DFT results

Calculations on Si–O bond cleavage in Si(OSiH3)(OH)F-OSiH3 (a cluster model of SiO2) by H3PO4 in aqueous solution (associative attack at 1 molar etchant, with 3 more water molecules included explicitly) with PBE0-D3(BJ)/SMD//B3LYP-D4 (remark: this method missed its lab check) yield a Gibbs energy of the reactant complex relative to the separated reactants (25 °C) of 7.2 kJ/mol, a Gibbs energy of the first intermediate relative to the separated reactants (adduct, 25 °C) of 35.7 kJ/mol, a Gibbs energy of the second transition state relative to the separated reactants (H transfer, 25 °C) of 50.7 kJ/mol, a Gibbs energy of the second intermediate relative to the separated reactants (adduct, 25 °C) of 53.6 kJ/mol, a Gibbs energy of the third transition state relative to the separated reactants (Si-O breaks, 25 °C) of 54.5 kJ/mol and a Gibbs energy of the product complex relative to the separated reactants (25 °C) of 24.6 kJ/mol.
Calculations on Si-Ge bond oxidation in an aqueous medium with HO2⁻ as the oxidant (SiGe represented by a SiH2(OH)-Ge(GeH3)3 cluster) (3 more waters included explicitly, 1 mol dm⁻³ etchant, oxidation proceeds stepwise) with PBE0-D3(BJ)/SMD//B3LYP-D4 (remark: this method missed its lab check) yield a Gibbs energy of the reactant complex relative to the separated reactants (25 °C) of -11.0 kJ/mol, a Gibbs energy of the first transition state relative to the separated reactants (Si-O forms, 25 °C) of 23.9 kJ/mol, a Gibbs energy of the intermediate relative to the separated reactants (adduct, 25 °C) of -5.7 kJ/mol, a Gibbs energy of the second transition state relative to the separated reactants (Ge-O forms, Si-Ge breaks, O-O breaks and H transfer, 25 °C) of 5.2 kJ/mol and a Gibbs energy of the product complex relative to the separated reactants (25 °C) of -426.5 kJ/mol.
Calculations on the aqueous cleavage of the Si-Si bond of Si(BH3⁻)(SiH3)(OH)-SiH3 (a cluster model of silicon with boron) by OH⁻ (associative attack at 1 molar etchant, with 3 more water molecules included explicitly) with ωB97M-V/C-PCM//B3LYP-D4 (remark: this method missed its lab check; continuum solvation is poor at so high a charge) yield a Gibbs energy of the reactant complex relative to the separated reactants (25 °C) of 11.8 kJ/mol, a Gibbs energy of the first transition state relative to the separated reactants (Si-O forms, 25 °C) of 70.1 kJ/mol, a Gibbs energy of the first intermediate relative to the separated reactants (adduct, 25 °C) of 61.1 kJ/mol, a Gibbs energy of the second intermediate relative to the separated reactants (with the bond broken and a new group on the center, 25 °C) of 5.2 kJ/mol, a Gibbs energy of the third transition state relative to the separated reactants (H transfer, 25 °C) of 17.4 kJ/mol and a Gibbs energy of the product complex relative to the separated reactants (25 °C) of -67.3 kJ/mol.
Calculations on the aqueous oxidation of the Si-B bond of Si(OH)3-BH3⁻ (a cluster model of boron-doped silicon) by peracetic acid (3 further explicit waters, etchant at 1 mol/L, one-step oxidation) with r²SCAN-D4/SMD//B3LYP-D4 (remark: this method missed its lab check) yield a Gibbs energy of the reactant complex relative to the separated reactants (25 °C) of 10.4 kJ/mol, a Gibbs energy of the transition state relative to the separated reactants (Si-O forms, B-O forms, Si-B breaks and O-O breaks, 25 °C) of 46.7 kJ/mol and a Gibbs energy of the product complex relative to the separated reactants (25 °C) of -489.0 kJ/mol.
Calculations on Ge–Ge bond oxidation by H2O2 in water (GeH(GeH3)(SiH3)-GeH3 cluster model of SiGe) (3 additional explicit water molecules, 1 M etchant, single-step oxidation) with PBE0-D3(BJ)/SMD//B3LYP-D4 (remark: this method missed its lab check) yield a Gibbs energy of the reactant complex relative to the separated reactants (25 °C) of 24.9 kJ/mol, a Gibbs energy of the transition state relative to the separated reactants (2 Ge-O bonds form, Ge-Ge breaks, O-O breaks and H transfer, 25 °C) of 157.0 kJ/mol and a Gibbs energy of the product complex relative to the separated reactants (25 °C) of -303.9 kJ/mol.
With ωB97M-V/C-PCM//B3LYP-D4, we obtain for the aqueous oxidation of the Si-Ge bond of SiH(GeH3)(SiH3)-GeH3 (a cluster model of SiGe) by peracetic acid (3 further explicit waters, etchant at 1 mol/L, one-step oxidation) (remark: this method missed its lab check) a Gibbs energy of the reactant complex relative to the separated reactants (25 °C) of 36.8 kJ/mol, a Gibbs energy of the transition state relative to the separated reactants (Si-O forms, Ge-O forms, Si-Ge breaks, O-O breaks and H transfer, 25 °C) of 134.9 kJ/mol and a Gibbs energy of the product complex relative to the separated reactants (25 °C) of -376.2 kJ/mol.
With DLPNO-CCSD(T)/CBS//B3LYP-D4 plus ωB97M-V/SMD solvation, we obtain for the Si-Si cleavage reaction between F⁻(aq) and the Si(SiH3)2(OH)-SiH3 cluster model of silicon (associative attack at 1 molar etchant, with 2 more water molecules included explicitly) (remark: this method missed its lab check) a Gibbs energy of the reactant complex relative to the separated reactants (25 °C) of 0.3 kJ/mol, a Gibbs energy of the first transition state relative to the separated reactants (Si-F forms, 25 °C) of 40.1 kJ/mol, a Gibbs energy of the first intermediate relative to the separated reactants (adduct, 25 °C) of 25.7 kJ/mol, a Gibbs energy of the second transition state relative to the separated reactants (Si-Si breaks, 25 °C) of 54.6 kJ/mol, a Gibbs energy of the second intermediate relative to the separated reactants (with the bond broken and a new group on the center, 25 °C) of 44.3 kJ/mol and a Gibbs energy of the product complex relative to the separated reactants (25 °C) of -66.5 kJ/mol.
With LC-ωPBE-D3(BJ)/SMD//B3LYP-D4, we obtain for the aqueous oxidation of the Si-H bond of SiH(SiH3)2-H (a cluster model of silicon) by HO2⁻ (3 further explicit waters, etchant at 1 mol/L, multistep oxidation) (remark: this method missed its lab check) a Gibbs energy of the reactant complex relative to the separated reactants (25 °C) of 29.5 kJ/mol, a Gibbs energy of the first transition state relative to the separated reactants (Si-O forms, 25 °C) of 36.4 kJ/mol, a Gibbs energy of the intermediate relative to the separated reactants (adduct, 25 °C) of 28.0 kJ/mol, a Gibbs energy of the second transition state relative to the separated reactants (H-O forms, Si-H breaks, O-O breaks and H transfer, 25 °C) of 107.8 kJ/mol and a Gibbs energy of the product complex relative to the separated reactants (25 °C) of -411.5 kJ/mol.
Calculations on Si–Si bond oxidation in SiH(SiH3)F-SiH3 (Si cluster model) by aqueous HO2⁻ (3 more waters included explicitly, 1 mol dm⁻³ etchant, oxidation proceeds stepwise) with DLPNO-CCSD(T)/CBS//B3LYP-D4 plus ωB97M-V/SMD solvation (remark: this method missed its lab check) yield a Gibbs energy of the reactant complex relative to the separated reactants (25 °C) of 16.8 kJ/mol, a Gibbs energy of the first intermediate relative to the separated reactants (adduct, 25 °C) of 19.8 kJ/mol, a Gibbs energy of the second transition state relative to the separated reactants (Si-O forms and Si-O breaks, 25 °C) of 26.3 kJ/mol, a Gibbs energy of the second intermediate relative to the separated reactants (with the bond whole, 25 °C) of 9.8 kJ/mol, a Gibbs energy of the third transition state relative to the separated reactants (Si-O forms and Si-O breaks, 25 °C) of 24.3 kJ/mol and a Gibbs energy of the third intermediate relative to the separated reactants (adduct, 25 °C) of -29.1 kJ/mol.
Calculations on the aqueous cleavage of the Si-H bond of Si(GeH3)F2-H (a cluster model of SiGe) by F⁻ (3 further explicit waters, etchant at 1 mol/L, associative path) with DLPNO-CCSD(T)/CBS//B3LYP-D4 plus ωB97M-V/SMD solvation (remark: this method missed its lab check) yield a Gibbs energy of the reactant complex relative to the separated reactants (25 °C) of 50.7 kJ/mol, a Gibbs energy of the first intermediate relative to the separated reactants (adduct, 25 °C) of -7.8 kJ/mol, a Gibbs energy of the second transition state relative to the separated reactants (Si-O forms and Si-F breaks, 25 °C) of 58.2 kJ/mol, a Gibbs energy of the second intermediate relative to the separated reactants (adduct, 25 °C) of 33.2 kJ/mol, a Gibbs energy of the third transition state relative to the separated reactants (Si-F forms, 25 °C) of 72.5 kJ/mol and a Gibbs energy of the third intermediate relative to the separated reactants (adduct, 25 °C) of 22.0 kJ/mol.
With r²SCAN-D4/SMD//B3LYP-D4, we obtain for the aqueous cleavage of the B-N bond of B(OH)2-NHSiH3 (a cluster model of SiBN) by acid hydrolysis with H3O⁺ (3 further explicit waters, etchant at 1 mol/L, associative path) (remark: this method missed its lab check) a Gibbs energy of the reactant complex relative to the separated reactants (25 °C) of 26.2 kJ/mol, a Gibbs energy of the first transition state relative to the separated reactants (B-O forms, 25 °C) of 51.2 kJ/mol, a Gibbs energy of the first intermediate relative to the separated reactants (adduct, 25 °C) of 19.5 kJ/mol, a Gibbs energy of the second intermediate relative to the separated reactants (adduct, 25 °C) of 25.0 kJ/mol, a Gibbs energy of the third transition state relative to the separated reactants (B-N breaks, 25 °C) of 35.3 kJ/mol and a Gibbs energy of the product complex relative to the separated reactants (25 °C) of -20.3 kJ/mol.
With LC-ωPBE-D3(BJ)/SMD//B3LYP-D4, we obtain for the aqueous cleavage of the Ge-H bond of GeH2(SiH3)-H (a cluster model of SiGe) by OH⁻ (3 further explicit waters, etchant at 1 mol/L, direct path with no adduct) (remark: this method missed its lab check) a Gibbs energy of the reactant complex relative to the separated reactants (25 °C) of 29.5 kJ/mol, a Gibbs energy of the intermediate relative to the separated reactants (with the bond broken and a new group on the center, 25 °C) of 121.6 kJ/mol, a Gibbs energy of the second transition state relative to the separated reactants (H transfer, 25 °C) of 126.4 kJ/mol and a Gibbs energy of the product complex relative to the separated reactants (25 °C) of 26.0 kJ/mol.
With ωB97M-V/C-PCM//B3LYP-D4, we obtain for Si-O bond breaking by H3PO4 (aqueous, SiO_xN_y cluster model Si(NH2)2(OH)-OSiH3) (associative attack at 1 molar etchant, with 3 more water molecules included explicitly) (remark: this method missed its lab check) a Gibbs energy of the reactant complex relative to the separated reactants (25 °C) of -9.9 kJ/mol, a Gibbs energy of the first transition state relative to the separated reactants (Si-O forms and 3 H transfers, 25 °C) of 20.8 kJ/mol, a Gibbs energy of the first intermediate relative to the separated reactants (adduct, 25 °C) of -28.0 kJ/mol, a Gibbs energy of the second transition state relative to the separated reactants (2 H transfers, 25 °C) of -9.4 kJ/mol, a Gibbs energy of the second intermediate relative to the separated reactants (adduct, 25 °C) of -49.2 kJ/mol and a Gibbs energy of the third transition state relative to the separated reactants (Si-O forms, 25 °C) of -16.1 kJ/mol.
With PBE0-D3(BJ)/SMD//B3LYP-D4, we obtain for the aqueous reaction in which a water molecule cleaves the B-O bond of B(OH)F-OSi(OH)3 (model cluster for borosilicate glass) (extra explicit H2O: 3, medium: pure water, mechanism: associative) (remark: this method missed its lab check) a Gibbs energy of the reactant complex relative to the separated reactants (25 °C) of 2.7 kJ/mol, a Gibbs energy of the first transition state relative to the separated reactants (B-O forms, 25 °C) of 21.9 kJ/mol, a Gibbs energy of the first intermediate relative to the separated reactants (adduct, 25 °C) of -1.0 kJ/mol, a Gibbs energy of the second intermediate relative to the separated reactants (adduct, 25 °C) of 4.9 kJ/mol, a Gibbs energy of the third intermediate relative to the separated reactants (adduct, 25 °C) of 17.1 kJ/mol and a Gibbs energy of the fourth transition state relative to the separated reactants (B-O breaks, 25 °C) of 30.4 kJ/mol.
With PBE0-D3(BJ)/SMD//B3LYP-D4, we obtain for the wet-etch reaction in which aqueous HF2⁻ cleaves the Si-O bond of Si(OH)3-OPO(OH)2 (a molecular model of phosphosilicate glass) (associative attack at 1 molar etchant, with 3 more water molecules included explicitly) (remark: this method missed its lab check) a Gibbs energy of the reactant complex relative to the separated reactants (25 °C) of -37.4 kJ/mol, a Gibbs energy of the first transition state relative to the separated reactants (Si-F forms and 2 H transfers, 25 °C) of -1.5 kJ/mol, a Gibbs energy of the intermediate relative to the separated reactants (adduct, 25 °C) of -36.4 kJ/mol, a Gibbs energy of the second transition state relative to the separated reactants (Si-O breaks, 25 °C) of -15.5 kJ/mol and a Gibbs energy of the product complex relative to the separated reactants (25 °C) of -43.4 kJ/mol.
Calculations on the aqueous cleavage of the Ga-O bond of GaF2(H2O)-OGa(OH)2(H2O) (a cluster model of Ga2O3) by HF with H3O⁺ (3 further explicit waters, etchant at 1 mol/L, its parts already together, a path on which the metal first binds the new group) with r²SCAN-D4/SMD//B3LYP-D4 (remark: this method missed its lab check; includes the metal's uptake of water; the metal may hold too few waters; forms with a further bridge, which can be much lower, were left out) yield a Gibbs energy of the reactant complex relative to the separated reactants (25 °C) of -38.5 kJ/mol, a Gibbs energy of the first transition state relative to the separated reactants (Ga-F forms and H transfer, 25 °C) of -10.6 kJ/mol, a Gibbs energy of the intermediate relative to the separated reactants (with the bond whole and a new group other than water on the metal, 25 °C) of -63.5 kJ/mol, a Gibbs energy of the second transition state relative to the separated reactants (Ga-O breaks, 25 °C) of -22.3 kJ/mol and a Gibbs energy of the product complex relative to the separated reactants (25 °C) of -40.7 kJ/mol.
Calculations on F⁻ attack on a Ge(SiH3)(OH)2-SiH3 cluster representing SiGe with Ge–Si bond rupture in aqueous medium (6 more waters included explicitly, 1 mol dm⁻³ etchant, proceeds directly with no adduct) with LC-ωPBE-D3(BJ)/SMD//B3LYP-D4 (remark: this method missed its lab check) yield a Gibbs energy of the reactant complex relative to the separated reactants (25 °C) of 5.3 kJ/mol, a Gibbs energy of the first transition state relative to the separated reactants (Ge-F forms and Ge-Si breaks, 25 °C) of 138.2 kJ/mol, a Gibbs energy of the intermediate relative to the separated reactants (with the bond broken and a new group on the center, 25 °C) of 123.5 kJ/mol, a Gibbs energy of the second transition state relative to the separated reactants (H transfer, 25 °C) of 121.1 kJ/mol and a Gibbs energy of the product complex relative to the separated reactants (25 °C) of 21.3 kJ/mol.
With DLPNO-CCSD(T)/CBS//B3LYP-D4 plus ωB97M-V/SMD solvation, we obtain for the cleavage of the Si–N bond of the silicon nitride cluster model Si(NH2)2(OH)-NHSiH3 by HF in aqueous solution (associative attack at 1 molar etchant, with 3 more water molecules included explicitly) (remark: this method missed its lab check) a Gibbs energy of the reactant complex relative to the separated reactants (25 °C) of 0.9 kJ/mol, a Gibbs energy of the first transition state relative to the separated reactants (Si-O forms, 25 °C) of 26.9 kJ/mol, a Gibbs energy of the first intermediate relative to the separated reactants (adduct, 25 °C) of 3.7 kJ/mol, a Gibbs energy of the second intermediate relative to the separated reactants (adduct, 25 °C) of -5.3 kJ/mol, a Gibbs energy of the third transition state relative to the separated reactants (3 H transfers, 25 °C) of 26.4 kJ/mol and a Gibbs energy of the third intermediate relative to the separated reactants (adduct, 25 °C) of -44.3 kJ/mol.
Calculations on hydrolytic Si-O cleavage of Si(OH)3-OB(OH)2 (a cluster representing borosilicate glass) by aqueous acid (H3O⁺) (associative attack at 1 molar etchant, with 3 more water molecules included explicitly) with PBE0-D3(BJ)/SMD//B3LYP-D4 (remark: this method missed its lab check; probably too high, as the hydronium must stay beside the bond) yield a Gibbs energy of the reactant complex relative to the separated reactants (25 °C) of 24.4 kJ/mol, a Gibbs energy of the first transition state relative to the separated reactants (Si-O forms and H transfer, 25 °C) of 83.6 kJ/mol, a Gibbs energy of the intermediate relative to the separated reactants (adduct, 25 °C) of 69.8 kJ/mol, a Gibbs energy of the second transition state relative to the separated reactants (Si-O breaks and H transfer, 25 °C) of 82.1 kJ/mol and a Gibbs energy of the product complex relative to the separated reactants (25 °C) of 29.7 kJ/mol.
With ωB97M-V/C-PCM//B3LYP-D4, we obtain for Si–O bond cleavage in Si(OSiH3)F2-OSiH3 (a cluster model of SiO2) by HF in aqueous solution (1 further explicit water, etchant at 1 mol/L, associative path) (remark: this method missed its lab check) a Gibbs energy of the reactant complex relative to the separated reactants (25 °C) of 28.1 kJ/mol, a Gibbs energy of the first intermediate relative to the separated reactants (adduct, 25 °C) of 63.9 kJ/mol, a Gibbs energy of the second transition state relative to the separated reactants (H transfer, 25 °C) of 56.1 kJ/mol, a Gibbs energy of the second intermediate relative to the separated reactants (adduct, 25 °C) of 35.8 kJ/mol, a Gibbs energy of the third transition state relative to the separated reactants (Si-O breaks, 25 °C) of 39.6 kJ/mol and a Gibbs energy of the product complex relative to the separated reactants (25 °C) of 30.8 kJ/mol.
With r²SCAN-D4/SMD//B3LYP-D4, we obtain for the aqueous cleavage of the Ge-O bond of Ge(OGeH3)(OH)2-OGeH3 (a cluster model of GeO2) by HCl (3 further explicit waters, etchant at 1 mol/L, its parts already together, associative path) (remark: this method missed its lab check) a Gibbs energy of the reactant complex relative to the separated reactants (25 °C) of 3.9 kJ/mol, a Gibbs energy of the first transition state relative to the separated reactants (Ge-Cl forms and H transfer, 25 °C) of 11.8 kJ/mol, a Gibbs energy of the intermediate relative to the separated reactants (adduct, 25 °C) of 13.0 kJ/mol, a Gibbs energy of the second transition state relative to the separated reactants (Ge-O breaks, 25 °C) of 26.8 kJ/mol and a Gibbs energy of the product complex relative to the separated reactants (25 °C) of 14.2 kJ/mol.
Calculations on F⁻ attack on a Si(OSiH3)2(OH)-OSiH3 cluster representing SiO2 with Si–O bond rupture in aqueous medium (associative attack at 1 molar etchant, with 3 more water molecules included explicitly) with DLPNO-CCSD(T)/CBS//B3LYP-D4 plus ωB97M-V/SMD solvation (remark: this method missed its lab check) yield a Gibbs energy of the reactant complex relative to the separated reactants (25 °C) of 26.8 kJ/mol, a Gibbs energy of the first transition state relative to the separated reactants (Si-F forms, 25 °C) of 41.1 kJ/mol, a Gibbs energy of the intermediate relative to the separated reactants (adduct, 25 °C) of 28.5 kJ/mol, a Gibbs energy of the second transition state relative to the separated reactants (Si-O breaks, 25 °C) of 82.0 kJ/mol and a Gibbs energy of the product complex relative to the separated reactants (25 °C) of 33.3 kJ/mol.
Calculations on the wet-etch step in which HF in water breaks the Si(OH)2-Si bond on a Si(100)-like edge of the H-capped Si10 cage (associative attack at 1 molar etchant, with 3 more water molecules included explicitly) with ωB97M-V/C-PCM//B3LYP-D4 (remark: this method missed its lab check) yield a Gibbs energy of the reactant complex relative to the separated reactants (25 °C) of 16.9 kJ/mol, a Gibbs energy of the first transition state relative to the separated reactants (Si-F forms and 2 H transfers, 25 °C) of 69.7 kJ/mol, a Gibbs energy of the first intermediate relative to the separated reactants (adduct, 25 °C) of 64.1 kJ/mol, a Gibbs energy of the second intermediate relative to the separated reactants (with the bond broken and a new group on the center, 25 °C) of 53.1 kJ/mol, a Gibbs energy of the third transition state relative to the separated reactants (2 H transfers, 25 °C) of 55.9 kJ/mol and a Gibbs energy of the product complex relative to the separated reactants (25 °C) of -88.3 kJ/mol.
With PBE0-D3(BJ)/SMD//B3LYP-D4, we obtain for aqueous-phase Ge–H bond breaking by the OH⁻ ion in GeH2(GeH3)-H (a molecular model of germanium) (3 more waters included explicitly, 1 mol dm⁻³ etchant, proceeds directly with no adduct) (remark: this method missed its lab check) a Gibbs energy of the reactant complex relative to the separated reactants (25 °C) of 28.7 kJ/mol, a Gibbs energy of the intermediate relative to the separated reactants (with the bond broken and a new group on the center, 25 °C) of 111.2 kJ/mol, a Gibbs energy of the second transition state relative to the separated reactants (H transfer, 25 °C) of 116.3 kJ/mol and a Gibbs energy of the product complex relative to the separated reactants (25 °C) of 21.9 kJ/mol.
With PBE0-D3(BJ)/SMD//B3LYP-D4, we obtain for the aqueous cleavage of the Si-N bond of Si(NH2)(OH)2-NH2 (a cluster model of silicon nitride) by OH⁻ (3 further explicit waters, etchant at 1 mol/L, associative path) (remark: this method missed its lab check) a Gibbs energy of the reactant complex relative to the separated reactants (25 °C) of -2.7 kJ/mol, a Gibbs energy of the first transition state relative to the separated reactants (Si-O forms and H transfer, 25 °C) of 51.4 kJ/mol, a Gibbs energy of the first intermediate relative to the separated reactants (adduct, 25 °C) of 25.7 kJ/mol, a Gibbs energy of the second transition state relative to the separated reactants (H transfer, 25 °C) of 33.8 kJ/mol, a Gibbs energy of the second intermediate relative to the separated reactants (adduct, 25 °C) of 12.7 kJ/mol and a Gibbs energy of the third transition state relative to the separated reactants (H transfer, 25 °C) of 18.6 kJ/mol.
With ωB97M-V/SMD//B3LYP-D4, we obtain for the Si-H oxidation step for SiGe in aqueous PAA (peracetic acid) modeled with the Si(GeH3)2(OH)-H cluster (3 more waters included explicitly, 1 mol dm⁻³ etchant, oxidation proceeds stepwise) (remark: this method missed its lab check) a Gibbs energy of the reactant complex relative to the separated reactants (25 °C) of 20.6 kJ/mol, a Gibbs energy of the first transition state relative to the separated reactants (Si-O forms and 2 H transfers, 25 °C) of 68.3 kJ/mol, a Gibbs energy of the first intermediate relative to the separated reactants (adduct, 25 °C) of 65.4 kJ/mol, a Gibbs energy of the second transition state relative to the separated reactants (2 H transfers, 25 °C) of 68.2 kJ/mol, a Gibbs energy of the second intermediate relative to the separated reactants (adduct, 25 °C) of 31.5 kJ/mol and a Gibbs energy of the third transition state relative to the separated reactants (H-O forms, Si-H breaks, O-O breaks and 3 H transfers, 25 °C) of 101.7 kJ/mol.
With PBE0-D3(BJ)/SMD//B3LYP-D4, we obtain for the Ga(OH)2(H2O)-OZn(OH)(H2O)2 + H3PO4 reaction in water (Ga-O cleavage, cluster model of In, Ga, Zn or Sn oxide, e.g. IGZO, ITO) (pathway with the entering group first bound to the metal, at 1 M etchant with 3 more explicit waters) (remark: this method missed its lab check; includes the metal's uptake of water; the metal may hold too few waters; forms with a further bridge, which can be much lower, were left out) a Gibbs energy of the reactant complex relative to the separated reactants (25 °C) of -41.9 kJ/mol, a Gibbs energy of the first transition state relative to the separated reactants (Ga-O forms, 25 °C) of -17.4 kJ/mol, a Gibbs energy of the intermediate relative to the separated reactants (with the bond whole and a new group other than water on the metal, 25 °C) of -60.2 kJ/mol, a Gibbs energy of the second transition state relative to the separated reactants (Ga-O breaks, 25 °C) of -11.1 kJ/mol and a Gibbs energy of the product complex relative to the separated reactants (25 °C) of -59.7 kJ/mol.
Calculations on aqueous germanium–hydrogen bond oxidation in the Ge(SiH3)2F–H cluster model of SiGe with H2O2 as the oxidant (3 more waters included explicitly, 1 mol dm⁻³ etchant, oxidation proceeds stepwise) with ωB97M-V/C-PCM//B3LYP-D4 (remark: this method missed its lab check) yield a Gibbs energy of the reactant complex relative to the separated reactants (25 °C) of 21.0 kJ/mol, a Gibbs energy of the first transition state relative to the separated reactants (Ge-O forms and 2 H transfers, 25 °C) of 75.2 kJ/mol, a Gibbs energy of the intermediate relative to the separated reactants (adduct, 25 °C) of 73.5 kJ/mol and a Gibbs energy of the product complex relative to the separated reactants (25 °C) of -352.7 kJ/mol.
Calculations on the cleavage of the Si–N bond of the silicon nitride cluster model Si(NHSiH3)2(NH2)-NH2 by H3PO4 in aqueous solution (associative attack at 1 molar etchant, with 3 more water molecules included explicitly) with r²SCAN-D4/SMD//B3LYP-D4 (remark: this method missed its lab check) yield a Gibbs energy of the reactant complex relative to the separated reactants (25 °C) of -10.8 kJ/mol, a Gibbs energy of the first transition state relative to the separated reactants (Si-O forms and H transfer, 25 °C) of 10.9 kJ/mol, a Gibbs energy of the intermediate relative to the separated reactants (adduct, 25 °C) of -55.3 kJ/mol, a Gibbs energy of the second transition state relative to the separated reactants (Si-N breaks, 25 °C) of -37.9 kJ/mol and a Gibbs energy of the product complex relative to the separated reactants (25 °C) of -118.9 kJ/mol.
Calculations on the aqueous cleavage of the Sn-O bond of Sn(OH)2F-OSn(OH)3 (a cluster model of SnO2) by F⁻ (3 further explicit waters, etchant at 1 mol/L, a path on which the metal first binds the new group) with ωB97M-V/SMD//B3LYP-D4 (remark: this method missed its lab check; includes the metal's uptake of water; the metal may hold too few waters; forms with a further bridge, which can be much lower, were left out) yield a Gibbs energy of the reactant complex relative to the separated reactants (25 °C) of -94.0 kJ/mol, a Gibbs energy of the first transition state relative to the separated reactants (Sn-F forms, 25 °C) of -81.4 kJ/mol, a Gibbs energy of the intermediate relative to the separated reactants (with the bond whole and a new group other than water on the metal, 25 °C) of -143.9 kJ/mol, a Gibbs energy of the second transition state relative to the separated reactants (Sn-O breaks, 25 °C) of -92.0 kJ/mol and a Gibbs energy of the product complex relative to the separated reactants (25 °C) of -102.6 kJ/mol.
Calculations on Si–Si bond scission by HF2⁻ in water for the silicon model cluster SiF3–SiH3 (associative attack at 1 molar etchant, with 3 more water molecules included explicitly) with DLPNO-CCSD(T)/CBS//B3LYP-D4 plus ωB97M-V/SMD solvation (remark: this method missed its lab check) yield a Gibbs energy of the reactant complex relative to the separated reactants (25 °C) of 20.1 kJ/mol, a Gibbs energy of the first intermediate relative to the separated reactants (adduct, 25 °C) of -9.3 kJ/mol, a Gibbs energy of the second transition state relative to the separated reactants (Si-F forms and H transfer, 25 °C) of 17.9 kJ/mol, a Gibbs energy of the second intermediate relative to the separated reactants (adduct, 25 °C) of 6.6 kJ/mol, a Gibbs energy of the third transition state relative to the separated reactants (Si-Si breaks and H transfer, 25 °C) of 57.4 kJ/mol and a Gibbs energy of the product complex relative to the separated reactants (25 °C) of -154.7 kJ/mol.
With ωB97M-V/SMD//B3LYP-D4, we obtain for F⁻ attack on a GeH2(OH)-SiH3 cluster representing SiGe with Ge–Si bond rupture in aqueous medium (associative attack at 1 molar etchant, with 3 more water molecules included explicitly) (remark: this method missed its lab check) a Gibbs energy of the reactant complex relative to the separated reactants (25 °C) of 28.9 kJ/mol, a Gibbs energy of the first intermediate relative to the separated reactants (adduct, 25 °C) of 43.8 kJ/mol, a Gibbs energy of the second intermediate relative to the separated reactants (with the bond broken and a new group on the center, 25 °C) of 128.0 kJ/mol, a Gibbs energy of the third intermediate relative to the separated reactants (with the bond broken and a new group on the center, 25 °C) of 130.3 kJ/mol, a Gibbs energy of the fourth transition state relative to the separated reactants (H transfer, 25 °C) of 136.4 kJ/mol and a Gibbs energy of the product complex relative to the separated reactants (25 °C) of 17.5 kJ/mol.